DFT results

MACE-MPA-0+D3(BJ) (machine-learned potential) gives TeAsCl (P6_3mc, No. 186) a formation energy of -0.37 eV per atom. PBEsol gives ReNbTa2 (Fm-3m, No. 225) a formation energy of -0.24 eV per atom. MS-PBEl gives MoPdNi4 (F-43m) a formation energy of -0.05 eV per atom. MACE-MPA-0 (machine-learned potential) predicts that ordered TaSi1.5Ge0.5C2 (I-4m2, No. 119) has a formation energy of 0.13 eV per atom.